Simulation summary

When the point defect Cl_{i} in Zr3RuO (#63) is calculated with r2SCAN meta-GGA (remark: with one O atom pushed out of its site, with the framework broken), the binding energy of a single interstitial Cl atom is -0.83 eV.